B3LYP predicts that Ba2OsBiO6 (R-3) (-0.75% uniaxial strain along [1-100]) (remark: not the ground state; doubtful: the cells may differ in a second way, such as a distortion that only some of them made, so their differences needn't come from the stated change) has an E_strain of 0.132 meV atom⁻¹ and a uniaxial tensile stress (negative in compression) of 0.602 GPa.
optB88-vdW predicts that Ga4AlAs5 (R3m) (on the lattice of Ga4AlP5) has a calculated electronic band gap of 1.34 eV. As measured, Al0.2Ga0.8As (alloy, F-43m) has a band gap of 1.7 eV (film, host layers of quantum well solar cell).
DFT (PBEsol) predicts that LaSi2Al2 (I4/mmm) has a cell volume per atom of 18.8 Å^3/atom.
HSE12s gives Tl₂LiIrCl₆ (I4/m) an elastic Debye temperature θ_D of 129.7 K.
DFT (PBEsol) predicts that Cs₆OSe₂ (P3̄m1) (remark: doubtful) has a directional harmonic mean hole mass ⟨1/m_h*⟩⁻¹ of 1.238 m0.
LDA+SOC gives MnGaGe (P4/nmm) (uniaxial ε_[100] = -2.4%, ε_⊥ = 0) a density of states within about 0.2 eV of the Fermi energy of 0.741 states/eV per atom, a largest atomic spin magnetic moment of 1.970 Bohr magnetons and a maximum on-site orbital magnetic moment (absolute value) of 0.028 Bohr magnetons. Measurements on unstrained MnGaGe (Cu2Sb type, P4/nmm) find an ordered moment of 1.66 μB (for Mn, M(I) site).
r2SCAN meta-GGA predicts that Na2S3 (Fdd2) has a cell volume per atom of 25.6 Å^3/atom.
r2SCAN+rVV10 gives Sc₃Ru₂Pt (Cmmm) a density of states within about 0.2 eV of the Fermi energy of 0.417 states/eV per atom.
HSE06 hybrid DFT predicts that VN (P-62m) (on the lattice of TiN) has a density of states within about 0.2 eV of the Fermi energy of 0.230 states/eV per atom.
SCAN+rVV10 predicts that zinc diarsenide (Pna2₁) has a formation energy from the elements of -0.16 eV/atom. In experiments on ZnAs2 (P21/c), the formation enthalpy is -0.144 eV/atom (single crystal, 298.15 K).
r2SCAN meta-GGA predicts that ordered Mg₀.₅Zn₀.₅Se (R3m) (-1.2% biaxial strain parallel to (0001)) has a calculated electronic band gap of 2.29 eV.
DFT (PBEsol) gives GaB₄N₄Sb (Imm2) a formation energy from the elements of -0.26 eV/atom.
DFT-LDA predicts that GaAl₆P₆As (R3m) has a calculated electronic band gap of 1.24 eV.
evGW0@r2SCAN gives ordered MgS₀.₅Te₀.₅ (I4̄2d) (under an applied pressure of 2 GPa) a calculated min. direct gap of 4.224 eV.
rev-vdW-DF2 gives In2CuAg (Pm) a density of states within about 0.2 eV of the Fermi energy of 0.350 states/eV per atom.
rVV10 gives Al₂Se₅ (C2/m) (uniaxial ε_[010] = -3%, ε_⊥ = 0) (remark: without LO-TO splitting) a maximum zone-center phonon frequency (no LO-TO splitting) of 432 cm-1.
DFT (PBEsol) gives KIrSe2 (P-3m1) an elastic Debye temperature θ_D of 257.2 K.
r2SCAN+D3(BJ) gives In3AlNSb3 (Amm2) (+4.5% shear strain between [010] and [001]) a density of states within about 0.2 eV of the Fermi energy of 0.204 states/eV per atom, an E_strain of 4.393 meV atom⁻¹ and a shear stress component of 1.168 GPa.
DFT (PBEsol) gives TaNi₅ (F4̄3m) a cell volume per atom of 11.4 Å^3/atom.
HSE06 hybrid DFT gives Heusler TiPd₂Sn a minimum optical phonon frequency ω_min at the Γ point (imaginary modes negative) of 94.87 cm-1.
r2SCAN meta-GGA predicts that TiPd₂ (I4/mmm) (uniaxial strain ∥ [100]: +1%) has a minimum optical phonon frequency ω_min at the Γ point (imaginary modes negative) of 135.9 cm-1.
HSE06 hybrid DFT gives AgCu₃ (Pmmm) a calculated electronic band gap of 0.00 eV.
GAM predicts that CaAuSi (P4/nmm) has a formation energy from the elements of -0.14 eV/atom.
vdW-DF2 gives MgLiVO4 (Cmcm) (at 5 GPa) (remark: without LO-TO splitting) a maximum zone-center phonon frequency (no LO-TO splitting) of 879 cm-1.
r2SCAN meta-GGA predicts that Ni₆FeSb (Cmmm) has a net magnetization of 0.70 Bohr magnetons per atom.
DFT-LDA predicts that ordered InP₀.₄As₀.₂Sb₀.₄ (I4̄m2) has a calculated electronic band gap of 0.00 eV.
PET-OMat-S (machine-learned potential) gives NbW₂Pd₃ (P4/mmm) a polycrystalline shear modulus in the Voigt-Reuss-Hill approximation of 103.0 GPa, a modulus of elasticity (Hill average) of 266.1 GPa, a C11 of 443.0 GPa, a C12 of 76.64 GPa, a C13 of 130.0 GPa and a C33 of 361.1 GPa.
HSE06 hybrid DFT gives Ni₅SiAs (P4/mmm) (uniaxial strain ∥ [001]: +0.5%) a density of states within about 0.2 eV of the Fermi energy of 0.381 states/eV per atom, an E_strain of 0.098 meV atom⁻¹ and a uniaxial tensile stress (negative in compression) of 0.581 GPa.
HSE06 hybrid DFT gives SrHfPd₂Al (I4̄m2) a formation energy from the elements of -0.65 eV/atom.
r2SCAN meta-GGA predicts that Hf3ZrRh2 (P4/mmm) (on the lattice of Hf3TaRh2) has a density of states within about 0.2 eV of the Fermi energy of 0.716 states/eV per atom, a Drude plasma energy ħω_p averaged over directions of 4.336 eV, an intraband plasma energy for polarisation parallel to the basal plane of 4.877 eV, a free-carrier plasma energy in the c direction of 2.973 eV, a ⟨ρλ⟩ (orientational average) of 12.18 10⁻¹⁶ Ω m² and a ρ_0λ within the basal plane of 9.704 10⁻¹⁶ Ω m².
DFT (PBEsol) gives Na₂LaBiTeS₃ (Pm) (uniaxial strain ∥ [001]: +0.5%) a minimum optical phonon frequency ω_min at the Γ point (imaginary modes negative) of 48.97 cm-1, a mean clamped-ion dielectric constant of 7.641 and a static refractive index n(0) averaged over directions of 2.764.
HSE06 hybrid DFT predicts that ordered Cd₀.₂₅Hg₀.₂₅Zn₀.₅Se (P4̄2m) has a formation energy from the elements of -0.69 eV/atom.